First-principles data

Q: What does r2SCAN meta-GGA give for an O atom (bonded to 2 In, 1 Ga and 1 Zn; 3.39 Å from the defect) (the higher in coupling of 2 such) at an O vacancy (charge 0; the missing O was bonded to 1 In, 1 Ga and 2 Zn; nearest metals In at 1.7 Å, Zn at 1.9 Å, Zn at 2.1 Å, Ga at 2.6 Å and In at 3.3 Å) in amorphous InGaZnO4 (remark: such values missed their lab check; a learned potential made the glass)?
A: The quadrupole coupling C_Q of ¹⁷O is 2.69 MHz and the field-gradient asymmetry η is 0.64.